hydroxylated monoclinic ZrO2(-111), with 4.5 bridging OH per nm², surface O atom (bonded to 4 Zr; 2.6 Å below the surface's top heavy atom; one of 6 alike) | r2SCAN+rVV10 | minimum O–Zr bond length 2.14 Å | max. O-Zr bond distance 2.25 Å